Computed values

r²SCAN, against HSE06's band edges predicts that interstitial F in In3GaO6 (space group R-3) has a defect's donor level, below the conduction-band bottom of 1.05 eV, a defect's acceptor level, above the valence-band top of 1.95 eV and a defect's deepest level, from the nearer band edge of 1.05 eV.

r²SCAN, against HSE06's band edges predicts that a tin dopant on a selenium site in ZnBe2Se3 (space group Cc, #9) has a defect's donor level, below the conduction-band bottom of 2.32 eV.

r²SCAN, against HSE06's band edges predicts that an interstitial hydrogen atom in Cs2LiAsO4 (space group Cmc21, #36) has a defect's donor level, below the conduction-band bottom of 2.12 eV, a defect's deepest level, from the nearer band edge of 2.12 eV, a defect's acceptor level, above the valence-band top of 3.70 eV and a formation energy of interstitial H⁺ at the valence-band top, from H2 gas of -1.66 eV.

r²SCAN, against HSE06's band edges gives a calcium dopant on a scandium site in Sc2TiO5 (space group Cmc21, #36) a defect's donor level, below the conduction-band bottom of 3.93 eV, a defect's acceptor level, above the valence-band top of 1.19 eV and a defect's deepest level, from the nearer band edge of 1.19 eV.

r²SCAN, against HSE06's band edges gives an interstitial chlorine atom in Zn2SiO4-II a defect's donor level, below the conduction-band bottom of 2.15 eV, a defect's acceptor level, above the valence-band top of 2.58 eV and a defect's deepest level, from the nearer band edge of 2.15 eV.

r²SCAN, against HSE06's band edges gives interstitial Al in Ag3Cu3P2S8 (space group P1) a defect's donor level, below the conduction-band bottom of 1.38 eV, a defect's acceptor level, above the valence-band top of 0.96 eV and a defect's deepest level, from the nearer band edge of 0.96 eV.

a hydrogen-like model (on r²SCAN's band mass) gives an interstitial zinc atom in Ta3N5 (space group Cmcm, #63) (remark: a hydrogen-like estimate) a defect's donor level, below the conduction-band bottom of 0.00 eV and a defect's deepest level, from the nearer band edge of 0.01 eV.

r²SCAN, against HSE06's band edges predicts that a chromium dopant on a silicon site in rankinite (Ca3Si2O7) has a defect's donor level, below the conduction-band bottom of 3.80 eV, a defect's acceptor level, above the valence-band top of 4.63 eV and a defect's deepest level, from the nearer band edge of 2.37 eV.